Relaxed structures from a DFT study of Ni on Ga's site at the Ga core of the 90° Shockley partial in GaAs (F-43m)

They can include metastable forms and reference structures, such as a clean host or a free molecule. Learned potentials proposed many of the starting structures, and made any amorphous part.

The defect in the dipole's cell (As288Ga287Ni, charge -1, net moment 2 μB), relaxed in r2SCAN:
576
Lattice="19.6274 -19.6999 0.0151 21.968 19.6999 -0.0305 0 0 16.0337" pbc="T T T"
Ga 18.003 -12.707 0.008
As 10.981 -10.245 0.02
As 17.971 -10.247 0.006
Ga 20.292 -9.433 0.003
As 20.326 -6.974 0.006
As 27.203 -6.995 -0.001
Ga 22.644 -6.152 0.002
Ga 29.507 -6.209 0.018
Ga 8.598 -6.104 0.014
As 22.765 -3.692 0.003
As 29.562 -3.749 0.013
As 8.509 -3.648 0.012
Ga 3.809 -2.863 0.011
Ga 18.191 -2.86 0.003
Ga 25.084 -2.863 -0.005
As 18.531 -0.418 0.003
Ga 1.105 0.415 0.017
Ga 7.927 0.405 0.046
As 35.444 2.829 0.003
As 21.138 2.873 0
As 14.373 3.057 -0.008
Ga 16.647 3.739 0.05
Ga 23.466 3.708 -0.004
Ga 37.756 3.714 -0.015
As 30.601 6.11 0.031
As 16.71 6.178 0.009
As 23.58 6.163 0
Ga 18.994 6.986 0.003
Ga 25.908 6.978 0.004
Ga 32.938 6.966 -0.001
As 19.021 9.435 0.006
As 25.946 9.44 -0.001
Ga 14.426 10.192 0.023
Ga 21.315 10.263 -0.004
Ga 28.271 10.267 0.01
As 21.278 12.719 -0.009
As 28.248 12.731 -0.008
Ga 16.684 13.458 -0.009
Ga 23.58 13.544 -0.013
As 23.471 16 -0.024
Ga 18.846 16.797 -0.021
As 3.447 -0.414 0.07
Ga 30.585 3.623 0.086
As 14.402 12.635 0.069
Ga 31.87 -3.02 0.216
Ga 13.923 0.683 0.276
As 32.427 -0.628 0.724
Ga 11.671 0.63 1.288
As 34.721 -0.617 1.742
As 12.244 -3.557 1.846
Ga 12.181 -6.037 1.94
Ga 24.326 0.428 1.936
As 10.989 2.947 1.866
Ga 6.51 3.749 1.938
Ga 8.717 6.997 1.926
As 16.98 -16.814 2.009
Ga 19.287 -15.984 2.011
As 19.171 -13.531 2.008
As 26.053 -13.509 1.979
Ga 14.472 -12.738 2.014
Ga 21.48 -12.715 2.004
As 14.467 -10.256 2.007
As 21.442 -10.26 2.004
As 28.31 -10.267 1.982
Ga 30.622 -9.526 1.992
Ga 9.817 -9.38 2.028
Ga 16.803 -9.427 2.012
Ga 23.745 -9.436 2.003
As 30.607 -7.093 2.006
As 16.842 -6.959 2.017
As 23.771 -6.982 2.005
As 9.831 -6.889 2.014
Ga 26.076 -6.177 2
Ga 19.18 -6.149 2.012
As 5.026 -3.666 2.023
As 19.308 -3.689 2.018
As 26.167 -3.719 1.999
Ga 35.103 -3.038 2.008
Ga 21.644 -2.856 2.004
Ga 28.47 -2.935 2.014
Ga 14.689 -2.796 1.979
As 28.79 -0.475 1.95
As 21.973 -0.408 1.987
Ga 17.507 0.41 2.044
Ga 39.27 0.432 1.969
As 4.248 2.873 1.987
As 17.746 2.863 2.036
As 24.636 2.875 1.991
Ga 34.153 3.578 2.007
Ga 20.035 3.696 2.021
Ga 27.007 3.672 2
Ga 13.249 3.81 1.98
As 27.088 6.142 2.002
As 34.101 6.079 1.994
As 13.27 6.233 1.997
As 20.129 6.153 2.008
Ga 29.435 6.95 2.041
Ga 15.572 6.973 2.009
Ga 22.432 6.987 2.007
As 15.579 9.413 2.027
As 22.471 9.446 2.003
As 29.463 9.437 2.014
Ga 17.866 10.235 2.01
Ga 24.784 10.273 2.002
As 17.829 12.685 2.008
As 24.76 12.734 1.995
Ga 20.112 13.522 1.997
Ga 27.079 13.574 1.999
As 20.002 15.976 1.983
Ga 22.282 16.816 1.978
As 21.955 19.273 1.98
Ga 32.889 -6.31 2.115
Ga 7.348 -2.784 2.057
As 15.216 -0.391 2.063
Ga 4.653 0.424 2.055
As 31.707 2.774 2.138
As 32.853 -3.876 2.239
As 7.036 -0.333 2.188
Ga 31.034 0.398 2.454
As 11.76 -0.351 3.624
Ga 11.201 -2.736 3.909
As 38.072 -0.429 3.911
Ga 27.646 0.405 3.906
Ga 35.69 0.416 3.879
Ga 9.87 3.797 3.892
As 9.849 6.23 3.932
As 20.441 -16.823 4.011
Ga 22.737 -15.996 4.009
As 15.676 -13.539 4.012
As 22.622 -13.545 4.007
Ga 18.001 -12.715 4.011
Ga 24.917 -12.727 3.997
As 10.982 -10.256 4.025
As 17.972 -10.256 4.011
As 24.868 -10.279 4.003
Ga 27.166 -9.485 3.991
Ga 13.306 -9.379 4.003
Ga 20.293 -9.44 4.008
As 20.329 -6.982 4.01
As 27.16 -7.049 4.003
As 13.325 -6.892 3.981
Ga 29.47 -6.342 4.009
Ga 22.643 -6.154 4.007
Ga 15.684 -6.103 4.02
Ga 8.675 -5.992 4.024
As 29.461 -3.923 4.001
As 36.234 -3.77 4.032
As 22.761 -3.698 4.005
As 15.781 -3.639 4.03
As 8.703 -3.486 4.026
Ga 3.784 -2.875 4.014
Ga 25.075 -2.876 4
Ga 18.165 -2.848 4.023
As 3.443 -0.42 4.008
As 25.347 -0.421 3.977
Ga 1.127 0.422 3.989
Ga 20.877 0.42 4.03
As 28.148 2.83 4.028
As 14.292 2.868 3.981
As 21.169 2.871 4.019
As 35.413 2.86 3.995
As 7.58 2.999 3.974
Ga 16.586 3.677 4.017
Ga 23.493 3.703 4.006
Ga 37.752 3.702 3.975
As 16.68 6.134 4.016
As 23.597 6.166 4.005
Ga 12.143 7.009 3.996
Ga 18.977 6.955 4.011
Ga 25.925 6.991 4.004
Ga 32.94 6.951 4.007
As 12.128 9.439 4.01
As 19.009 9.41 4.01
As 25.969 9.461 4.002
Ga 14.438 10.186 4.038
Ga 21.304 10.248 4.007
Ga 28.3 10.307 4.01
As 21.269 12.705 4.001
As 28.307 12.79 3.998
Ga 16.685 13.477 4.02
Ga 23.57 13.533 3.996
As 23.454 15.987 3.985
Ga 18.848 16.817 3.98
As 18.531 -0.409 4.085
Ga 14.061 0.399 4.052
Ga 30.568 3.615 4.133
As 30.596 6.102 4.073
As 14.42 12.618 4.08
Ga 31.669 -3.047 4.243
Ga 8.075 0.609 4.277
As 31.155 -0.641 4.77
Ga 10.313 0.601 5.319
As 28.852 -0.624 5.764
As 34.775 -0.48 5.927
Ga 39.247 0.42 5.925
As 10.938 2.927 5.886
As 16.957 -16.823 6.012
Ga 19.271 -15.996 6.013
As 19.161 -13.54 6.017
As 26.046 -13.506 6.017
Ga 14.509 -12.697 6.017
Ga 21.472 -12.724 6.014
As 21.433 -10.268 6.015
As 28.309 -10.263 5.997
As 14.486 -10.229 6.004
Ga 30.611 -9.49 6.03
Ga 9.818 -9.385 6.029
Ga 16.819 -9.419 6.014
Ga 23.737 -9.447 6.006
As 30.603 -7.058 6.039
As 16.856 -6.96 6.011
As 23.757 -6.996 6.012
As 9.829 -6.896 6.026
Ga 19.191 -6.151 6.015
Ga 26.063 -6.207 6.009
Ga 12.177 -6.044 6.006
As 26.128 -3.759 6.012
As 4.999 -3.697 6.011
As 19.319 -3.697 6.014
As 12.232 -3.559 6.003
Ga 28.427 -3.031 5.987
Ga 21.654 -2.864 6.013
Ga 35.077 -2.946 6.019
Ga 7.307 -2.807 6.008
As 21.991 -0.417 6.026
Ga 4.47 0.414 6.046
Ga 24.307 0.438 6.003
As 4.233 2.877 6.003
As 17.699 2.864 6.029
As 24.624 2.884 6.019
Ga 13.233 3.708 5.983
Ga 20.013 3.684 6.015
Ga 26.977 3.7 6.008
Ga 34.233 3.694 6.038
Ga 6.501 3.753 6.003
As 20.121 6.144 6.015
As 13.253 6.159 5.992
As 27.077 6.162 6.017
As 34.154 6.157 6.01
Ga 15.552 6.948 6.023
Ga 8.714 6.996 5.954
Ga 22.43 6.974 6.009
Ga 29.42 6.977 6.05
As 15.571 9.394 6.041
As 22.467 9.433 6.009
As 29.457 9.454 6.022
Ga 17.864 10.214 6.015
Ga 24.78 10.258 6.006
As 17.836 12.662 6.012
As 24.749 12.717 5.999
Ga 20.112 13.526 6.003
Ga 27.065 13.55 5.995
As 20.002 15.986 5.988
Ga 22.285 16.825 5.987
As 21.971 19.286 5.959
Ga 32.898 -6.297 6.094
Ga 14.646 -2.776 6.059
As 6.75 -0.399 6.082
Ga 17.327 0.419 6.079
As 32.866 -3.86 6.174
As 14.934 -0.331 6.202
As 31.907 2.826 6.153
Ga 32.549 0.442 6.46
As 10.199 -0.384 7.629
Ga 10.816 -2.767 7.91
As 25.509 -0.422 7.943
Ga 27.899 0.417 7.901
Ga 35.928 0.392 7.883
Ga 9.871 3.768 7.907
As 20.425 -16.826 8.02
Ga 22.718 -15.998 8.015
As 15.68 -13.528 8.025
As 22.624 -13.54 8.018
Ga 18.004 -12.707 8.025
Ga 24.909 -12.683 8.01
As 10.981 -10.246 8.037
As 17.971 -10.247 8.023
As 24.88 -10.238 8.012
Ga 13.316 -9.408 8.013
Ga 20.293 -9.434 8.021
Ga 27.186 -9.442 8.002
As 20.327 -6.976 8.024
As 27.202 -6.993 8.016
As 13.356 -6.936 7.99
Ga 22.645 -6.154 8.02
Ga 29.507 -6.209 8.039
Ga 8.595 -6.109 8.032
Ga 15.706 -6.131 8.019
As 36.225 -3.797 8.005
As 8.503 -3.655 8.029
As 15.832 -3.676 8.019
As 22.767 -3.693 8.021
As 29.562 -3.749 8.032
Ga 3.807 -2.865 8.027
Ga 18.192 -2.864 8.022
Ga 25.086 -2.865 8.012
As 18.533 -0.421 8.028
As 38.224 -0.436 7.963
Ga 1.102 0.415 8.032
Ga 20.852 0.422 8.008
As 35.444 2.829 8.02
As 7.624 2.879 7.985
As 21.135 2.871 8.029
As 28.187 2.857 7.988
As 14.354 2.999 8.016
Ga 16.636 3.743 8.033
Ga 23.466 3.707 8.019
Ga 37.757 3.714 8.002
As 30.602 6.109 8.048
As 9.839 6.203 7.954
As 16.705 6.18 8.031
As 23.579 6.162 8.02
Ga 12.141 6.97 7.998
Ga 18.996 6.984 8.021
Ga 25.908 6.977 8.021
Ga 32.939 6.965 8.016
As 12.131 9.404 8.005
As 19.019 9.433 8.023
As 25.945 9.438 8.017
Ga 14.427 10.195 8.047
Ga 21.314 10.261 8.013
Ga 28.27 10.265 8.027
As 21.277 12.717 8.008
As 28.246 12.728 8.009
Ga 16.684 13.459 8.01
Ga 23.579 13.543 8.004
As 23.47 15.999 7.993
Ga 18.846 16.798 7.996
As 3.442 -0.415 8.085
Ga 7.907 0.399 8.064
Ga 30.586 3.623 8.104
As 14.402 12.637 8.087
Ga 31.871 -3.02 8.233
Ga 13.885 0.619 8.288
As 32.427 -0.628 8.741
Ga 11.638 0.616 9.318
As 34.721 -0.617 9.759
As 12.242 -3.558 9.868
As 10.959 2.936 9.891
As 16.981 -16.815 10.026
Ga 19.288 -15.984 10.028
As 19.171 -13.532 10.026
As 26.046 -13.508 9.997
Ga 14.473 -12.738 10.031
Ga 21.48 -12.717 10.022
As 14.468 -10.256 10.025
As 21.442 -10.261 10.022
As 28.306 -10.262 10.002
Ga 30.621 -9.527 10.028
Ga 9.817 -9.381 10.045
Ga 16.804 -9.428 10.03
Ga 23.745 -9.437 10.022
As 30.606 -7.094 10.028
As 16.842 -6.96 10.037
As 23.771 -6.983 10.022
As 9.83 -6.89 10.031
Ga 26.076 -6.178 10.018
Ga 19.18 -6.149 10.03
Ga 12.18 -6.038 9.958
As 5.022 -3.668 10.039
As 19.308 -3.69 10.038
As 26.168 -3.719 10.017
Ga 35.103 -3.038 10.026
Ga 21.644 -2.857 10.021
Ga 28.471 -2.935 10.032
Ga 14.685 -2.789 10.002
As 28.791 -0.476 9.968
As 21.973 -0.409 10.007
Ga 24.326 0.426 9.953
Ga 39.27 0.432 9.986
As 4.227 2.87 10.003
As 24.635 2.874 10.01
Ga 34.155 3.578 10.025
Ga 19.996 3.694 10.035
Ga 27.006 3.671 10.018
Ga 6.482 3.751 9.961
Ga 13.215 3.8 10.005
As 27.087 6.141 10.02
As 34.101 6.079 10.011
As 13.259 6.225 10.023
As 20.12 6.15 10.028
Ga 8.709 7.004 9.96
Ga 15.562 6.968 10.04
Ga 22.426 6.983 10.024
As 15.575 9.409 10.047
As 22.467 9.443 10.021
As 29.463 9.436 10.031
Ga 17.862 10.231 10.029
Ga 24.781 10.271 10.019
As 17.828 12.682 10.026
As 24.758 12.732 10.012
Ga 20.111 13.52 10.014
Ga 27.076 13.572 10.016
As 20.001 15.975 10
Ga 22.281 16.816 9.996
As 21.955 19.273 9.998
Ga 32.889 -6.312 10.135
Ga 7.343 -2.788 10.075
As 15.2 -0.38 10.093
Ga 4.645 0.422 10.072
Ga 17.491 0.419 10.056
As 17.69 2.873 10.052
Ga 29.434 6.949 10.058
As 7.025 -0.337 10.207
As 31.709 2.774 10.156
As 32.853 -3.877 10.257
Ga 31.034 0.397 10.472
As 11.753 -0.35 11.647
Ga 11.194 -2.731 11.928
As 38.072 -0.43 11.929
Ga 27.646 0.405 11.923
Ga 35.691 0.416 11.896
Ga 9.837 3.788 11.926
As 9.851 6.224 11.948
As 20.439 -16.824 12.031
Ga 22.734 -15.997 12.032
As 15.677 -13.54 12.03
As 22.621 -13.546 12.026
Ga 18.002 -12.716 12.028
Ga 24.915 -12.728 12.02
As 10.982 -10.255 12.042
As 17.973 -10.257 12.028
As 24.868 -10.279 12.022
Ga 27.165 -9.485 12.014
Ga 13.306 -9.378 12.02
Ga 20.294 -9.44 12.026
As 20.33 -6.983 12.028
As 27.16 -7.049 12.022
As 13.325 -6.89 11.998
Ga 29.47 -6.342 12.03
Ga 22.643 -6.154 12.024
Ga 15.683 -6.098 12.038
Ga 8.673 -5.992 12.041
As 29.461 -3.924 12.02
As 36.233 -3.773 12.049
As 22.762 -3.698 12.022
As 8.699 -3.487 12.043
Ga 3.783 -2.876 12.032
Ga 25.075 -2.876 12.017
Ga 18.161 -2.84 12.038
As 3.443 -0.421 12.029
As 25.348 -0.422 11.994
Ga 1.127 0.421 12.008
Ga 20.866 0.422 12.044
As 28.149 2.83 12.044
As 21.147 2.872 12.029
As 35.415 2.859 12.013
As 7.551 2.992 11.985
Ga 16.494 3.669 12.045
Ga 23.478 3.702 12.018
Ga 37.754 3.702 11.993
As 16.666 6.127 12.043
As 23.592 6.164 12.021
Ga 18.96 6.95 12.03
Ga 25.921 6.989 12.02
Ga 32.94 6.952 12.024
As 12.13 9.409 12.032
As 19.004 9.405 12.028
As 25.968 9.459 12.018
Ga 21.299 10.245 12.025
Ga 28.298 10.306 12.026
As 21.267 12.703 12.018
As 28.306 12.789 12.014
Ga 16.683 13.473 12.038
Ga 23.568 13.531 12.013
As 23.453 15.986 12.002
Ga 18.847 16.816 11.997
As 15.779 -3.633 12.05
As 18.52 -0.4 12.099
Ga 14.04 0.465 12.07
As 14.174 2.932 12.056
As 30.596 6.102 12.09
Ga 12.161 6.966 12.066
Ga 14.432 10.177 12.063
As 14.419 12.611 12.098
Ga 30.568 3.615 12.15
Ga 31.669 -3.047 12.26
Ga 8.073 0.608 12.289
As 31.154 -0.641 12.788
Ga 10.315 0.657 13.324
As 28.852 -0.624 13.781
As 11.023 2.954 13.84
As 34.775 -0.481 13.944
Ga 39.248 0.42 13.943
As 16.958 -16.823 14.031
Ga 19.273 -15.996 14.033
As 19.162 -13.54 14.035
As 26.05 -13.508 14.035
Ga 14.509 -12.696 14.034
Ga 21.473 -12.725 14.033
As 21.433 -10.268 14.033
As 28.312 -10.268 14.015
As 14.486 -10.229 14.021
Ga 30.618 -9.499 14.046
Ga 9.818 -9.383 14.045
Ga 16.819 -9.418 14.03
Ga 23.737 -9.447 14.024
As 16.856 -6.959 14.026
As 23.757 -6.996 14.03
As 9.829 -6.893 14.043
Ga 26.062 -6.207 14.028
Ga 19.19 -6.148 14.03
Ga 12.177 -6.038 14.022
As 26.128 -3.759 14.029
As 4.999 -3.697 14.028
As 19.318 -3.693 14.028
As 12.232 -3.553 14.019
Ga 28.426 -3.029 14.004
Ga 21.653 -2.862 14.029
Ga 35.076 -2.947 14.036
Ga 7.307 -2.805 14.026
As 21.987 -0.415 14.039
Ga 24.304 0.439 14.018
As 4.236 2.876 14.025
As 17.672 2.876 14.044
As 24.619 2.884 14.029
Ga 6.506 3.75 14.026
Ga 19.989 3.683 14.026
Ga 26.973 3.7 14.021
As 13.255 5.995 14.006
As 20.116 6.143 14.031
As 27.076 6.162 14.032
As 34.154 6.157 14.027
Ga 15.499 6.916 14.045
Ga 8.721 6.988 13.971
Ga 22.424 6.972 14.024
As 22.465 9.432 14.025
As 29.457 9.455 14.039
Ga 17.854 10.204 14.032
Ga 24.779 10.257 14.022
As 17.833 12.656 14.029
As 24.749 12.716 14.015
Ga 20.109 13.523 14.02
Ga 27.065 13.55 14.012
As 20.002 15.984 14.005
Ga 22.284 16.824 14.005
As 21.972 19.285 13.978
As 30.604 -7.065 14.056
Ga 32.898 -6.299 14.11
Ga 14.642 -2.752 14.073
As 6.757 -0.399 14.104
Ga 4.477 0.414 14.065
Ga 17.313 0.434 14.094
Ni 13.236 3.638 14.073
Ga 34.234 3.694 14.054
Ga 29.419 6.978 14.066
As 15.565 9.372 14.06
As 32.866 -3.862 14.19
As 14.922 -0.306 14.213
As 31.908 2.826 14.169
Ga 32.549 0.443 14.477
As 10.22 -0.362 15.635
Ga 10.819 -2.749 15.921
Ga 27.898 0.418 15.917
Ga 35.928 0.392 15.899
Ga 9.927 3.755 15.869
As 20.43 -16.825 16.04
Ga 22.725 -15.999 16.037
As 15.68 -13.528 16.042
As 22.626 -13.541 16.036
Ga 24.912 -12.685 16.025
As 24.881 -10.239 16.03
Ga 13.316 -9.406 16.029
Ga 27.188 -9.445 16.017
As 13.356 -6.935 16.005
Ga 15.705 -6.128 16.033
As 36.225 -3.798 16.022
As 15.832 -3.673 16.026
As 25.507 -0.42 15.958
As 38.223 -0.436 15.98
Ga 20.85 0.424 16.022
As 7.661 2.884 15.996
As 28.185 2.858 16.002
As 9.858 6.194 15.964
Ga 12.172 6.94 15.963
As 12.138 9.383 16.015
